First-principles data

| Formula | System | Method | Remark | Result |
|---|---|---|---|---|
| bare monoclinic HfO2(-111) | one impact of a neutral 5 eV Cl atom, incident along the normal, on a line that passes 0.80 Å from O 1.2 Å below the top and 1.59 Å from Hf 1.2 Å below the top, slab at 0 K, at the moment of the greatest force on the projectile | r²SCAN molecular dynamics | one trajectory, not a mean | net force on the projectile 10.0 eV/Å; distance between the projectile and the nearest Hf atom 2.08 Å; projectile depth coordinate measured from the host's highest atom (positive into the solid) -0.18 Å |
| single-layer WS2 | one impact of a neutral 15 eV Ar atom, impacting along the normal, in-plane distances 0.49 Å from the uppermost S and 1.42 Å from W 1.6 Å below the top, at 0 K, when the force on the projectile peaks | r²SCAN molecular dynamics | one trajectory, not a mean | net force on the projectile 17.2 eV/Å; distance between the projectile and the nearest S atom 1.83 Å; projectile depth coordinate measured from the host's highest atom (positive into the solid) -1.51 Å; projectile kinetic energy 5.47 eV |
| clean Si(100)-p(2×2) asymmetric-dimer surface after addition of 13.5 F/nm² | one impact of a neutral 35 eV Ar atom, normally incident, aim offset 0.1 Å from the highest Si atom, line passing F (0.8 Å above the top) at 1.30 Å and F (0.6 Å above the top) at 1.50 Å, slab 0 K, at peak projectile force | r²SCAN molecular dynamics | one trajectory, not a mean | net force on the projectile 56.2 eV/Å; distance between the projectile and the nearest Si atom 1.46 Å; projectile depth coordinate measured from the host's highest atom (positive into the solid) -1.33 Å; projectile kinetic energy 7.19 eV |
| clean Ru(0001) | one impact of a neutral 25 eV Ar atom, impacting along the normal, in-plane distances 1.49 Å and 1.54 Å from two uppermost Ru atoms, at 0 K, when the force on the projectile peaks | r²SCAN molecular dynamics | one trajectory, not a mean | net force on the projectile 24.4 eV/Å; distance between the projectile and the nearest Ru atom 1.74 Å; projectile depth coordinate measured from the host's highest atom (positive into the solid) -0.74 Å; projectile kinetic energy 7.26 eV |